First-principles data

[r²SCAN] Cu2MgSiO4 in C2/m, No. 12: cell parameter a = 11.32 Å, length of lattice vector b = 2.830 Å, c = 5.099 Å, ρ = 4.993 g/cc, average nearest-neighbor distance = 1.831 Å, cell angle beta (conventional cell) = 97.74 degrees